First-principles data

| compound | symmetry | system | method | d_min(Na–Se), q = +1 [Å] |
|---|---|---|---|---|
| rock-salt PbSe | Fm-3m, #225 | Na_{i} defect | DD-RSH-CAM | 2.76 |